Simulation summary

Q: What does mBJ give for sodium bismuth lead oxide (NaBiPb2O6) (space group C2/m)?
A: The hole mass (harmonic mean over directions) is 2.283 m_e.

Task: estimate the PBEsol result for BeMg3S4 (space group P-43m) (remark: doubtful).
Answer: hole mass (harmonic mean over directions) 0.707 m_e

Task: estimate the MS2 result for Cd3MgS2Te2 (space group Pmm2) (+1.6% biaxial strain in the (100) plane, other dimensions held).
Answer: hole mass (harmonic mean over directions) 0.321 m_e

Q: What does r²SCAN give for yttrium niobium oxide (Y3NbO7) (space group Cmcm) (+1.6% biaxial strain in the (001) plane)?
A: The hole mass (harmonic mean over directions) is 2.001 m_e, the energy relative to the unstrained cell is 5.842 meV/atom and the mean in-plane stress, positive in tension is 4.366 GPa.

Q: What does MGGAC give for K2Li2HfS4 (space group C2/m) (on the lattice of K2Li2HfSe4) (remark: doubtful)?
A: The hole mass (harmonic mean over directions) is 0.932 m_e.

Task: estimate the r²SCAN result for francium potassium bromide (Fr3KBr4) (space group Cmmm) (+3% uniaxial strain along [010]) (remark: doubtful).
Answer: hole mass (harmonic mean over directions) 1.415 m_e

Task: estimate the TASK result for rocksaline MgMoN2 (+0.5% uniaxial strain along [11-20]).
Answer: hole mass (harmonic mean over directions) 0.392 m_e

Task: estimate the r2SCAN+D3(BJ) result for GeH3Cl (space group Cmc21) (+1% biaxial strain in the (001) plane) (remark: doubtful).
Answer: hole mass (harmonic mean over directions) 1.428 m_e